Compound & Functional & Remark & Co-P bond length in the transition state (breaking bond) [Å] & Magnitude of the imaginary frequency at the transition state in the rigid-slab approximation [cm⁻¹] & q$_{Bader}$(ads) at the TS [e] & ΔZPE‡ (forward) [eV] \\
\hline
splitting of CoH(PF$_3$)* into CoH* and PF$_3$* on the CoSi$_2$(111) surface with silicon as the outermost layer & rev-vdW-DF2 & the barrier may be too low, as DFT didn't follow the whole path & 3.46 & 40 & -0.49 & -0.05 \\